## elemental silicon-I, Pt–As defect pair (Pt_Si–As_Si), charge 0, spin 1/2, about Cs symmetry, nucleus: Si with 1 Pt at 2.31 Å and 3 Si at 2.33 to 2.39 Å, 2.31 Å from the atom with the most spin
PBEsol on HSE06 geometries results
net spin within the atom's Voronoi cell: 0.021 electrons